DFT results

* C2H2* → 2 CH* on I-precovered Rh(111) (4.0 I/nm²), slab cell with a surface area of 1.01 nm²: harmonic transition-state theory on optB88-vdW//rev-vdW-DF2 (remark: the same calculation in rev-vdW-DF2 missed its lab check on clean surfaces' barriers; any barrier to entering the layer is left out; only an estimate, as no saddle converged) log10(reaction probability per collision from the gas) at 300 °C, site blocking by the layer ignored 0.0